* α-gallium(III) nitride, N–Ge complex (N(i)–Ge(Ga)), charge +1, spin 1/2, about C1 symmetry, nucleus: Ga with 4 N at 1.91 to 1.94 Å, 2.64 Å from the atom with the most spin: PBEsol on HSE06 geometries (remark: the isotropic part lacks core polarization) ⁶⁹Ga isotropic hyperfine coupling 68.1 MHz, Ga-69 dipolar hyperfine constant A_dip (A∥ = A_iso + 2A_dip) 11.3 MHz